compound & space group & system & theory & remark & result \\
\hline
glassy ZrF4 & - & reaction Zr(NMe2)3* + F* + Ga(NMe2)3(g) → Zr(NMe2)4* + GaF(NMe2)2(g) at a top Zr atom (originally bonded to 6 F), 1.39 nm² supercell & HSE06-D3(BJ)//r2SCAN+rVV10 & not checked against measurements; a state may be metastable; one site of one small amorphous model & ligand-uptake reaction energy 1.38 eV \\
amorphous indium gallium zinc oxide with an atomic ratio of In:Ga:Zn = 4:1:1 & - & O atom (bonded to 3 In and 1 Zn; 3.55 Å from the defect) at an O vacancy (charge +2; the missing O was bonded to 2 In and 1 Ga; nearest metals In at 2.0 Å, Ga at 2.1 Å, In at 2.7 Å, Zn at 3.1 Å and Ga at 3.1 Å) & HSE06 on r2SCAN geometries & such values missed their lab check; a learned potential made the glass & ¹⁷O quadrupolar coupling constant C_Q -3.14 MHz \\
HZO (HfZrO4) & P2_1 & Be_Zr, ordered phase of the alloy & DD-RSH-CAM & this charge state isn't settled & nearest-neighbour Be–O distance, charge state +4 1.59 Å; Be dopant offset from the lattice site at q = +4 1.22 Å \\
4H-silicon carbide & - & Ru_i, 4H polytype, charge -1, spin 1/2, about C1 symmetry, nucleus: Si with 4 C at 1.76 to 1.90 Å, 3.81 Å from the atom with the most spin & r2SCAN on HSE06 geometries & - & net unpaired spin inside the atomic Voronoi polyhedron 0.009 electrons \\
atomic N overlayer on Mo(100) & - & N coverage of 5.0 atoms/nm² & RPBE on rescaled rev-vdW-DF2 geometries & the same calculation in rev-vdW-DF2 missed its lab check on pure metals & mean E_ads per N from NH3(g) with release of 3/2 H2(g), negative for exothermic adsorption -1.20 eV \\
otherwise bare GaN(10-10) & - & reaction N2H4(g) + C2H5* → N2H3* + C2H6(g) (exchange with a surface group; the molecule's H atom bonds to the surface group's C atom, and the rest of the molecule stays on the surface) at a surface Ga atom, N-H at a neighbouring site, 1.32 nm² periodic surface cell & r2SCAN+rVV10 & - & transition-state interatomic distance of the H–C bond made in the reaction 1.24 Å; d(N–H) at the TS (bond cleaved) 1.64 Å; d(Ga–C) at the TS (bond cleaved) 2.25 Å; minimum possible magnitude of the imaginary frequency at the saddle point 536 1/cm \\
Ga2O3 in the amorphous phase & - & Ga atom (bonded to 4 O at 1.82 to 1.86 Å) (the lower in coupling of 2 such), melt-quench model no. 6, without defects & r2SCAN with semicore states & such values missed their lab check; a learned potential made the glass & nuclear quadrupole coupling constant C_Q of ⁷¹Ga -13.2 MHz \\
the reaction H2O* + O* → 2 OH* on Al/Ru-terminated RuAl(110) & - & - & harmonic transition-state theory on optB88-vdW//rev-vdW-DF2 & the same calculation in rev-vdW-DF2 missed its lab check on barriers & log10 of the site-normalized forward rate constant in s⁻¹ at unit coverages, 200 °C 9.7; log10 of the site-normalized forward rate constant in s⁻¹ at unit coverages, 300 °C 10.0; log10 of the site-normalized forward rate constant in s⁻¹ at unit coverages, 400 °C 10.2; log10 of the reverse rate coefficient in s⁻¹ per surface site at 300 °C, for unit coverages of the reacting species 7.4 \\